Simulation summary

| Formula | Symmetry | Case | Method | Surface energy per unit area [J/m2] |
|---|---|---|---|---|
| tetragonal TiWFe4Al2(211) | I4_1/amd | no spin | DFT-r2SCAN | 3.65 |
| orthorhombic Pt6Cu3H(201) | Pmmn | - | DFT-r2SCAN | 1.43 |